Computed values

When BiNi2ScO6 (R3) (double counting: following, bands: r2scan, kelvin: 600) is calculated with r2SCAN+DMFT at 600 K, paramagnetic, the largest long-lived local moment along one axis in paramagnetic DMFT is 1.86 Bohr magnetons and the highest DMFT-calculated instantaneous local moment along the quantization axis is 1.90 Bohr magnetons.
We ran r2SCAN+DMFT at 600 K with a fixed double counting, paramagnetic on Li4NiCuN2 (P-3m1) (double counting: fixed, bands: r2scan, kelvin: 600) and found that its largest long-lived local moment along one axis in paramagnetic DMFT is 0.77 Bohr magnetons and its highest DMFT-calculated instantaneous local moment along the quantization axis is 1.08 Bohr magnetons.
When the titanium molybdenum rhenium selenide TiMo4Re2Se8 (P-1, #2) (double counting: fixed, bands: r2scan, kelvin: 600) is calculated with r2SCAN+DMFT at 600 K with a fixed double counting, paramagnetic, the largest long-lived local moment along one axis in paramagnetic DMFT is 1.65 Bohr magnetons and the highest DMFT-calculated instantaneous local moment along the quantization axis is 1.95 Bohr magnetons.
When the barium niobium molybdenum oxide Ba2NbMoO6 (I4_1/amd, #141) (double counting: following, bands: r2scan, kelvin: 600) is calculated with r2SCAN+DMFT at 600 K, paramagnetic, the largest long-lived local moment along one axis in paramagnetic DMFT is 2.53 Bohr magnetons and the highest DMFT-calculated instantaneous local moment along the quantization axis is 2.76 Bohr magnetons.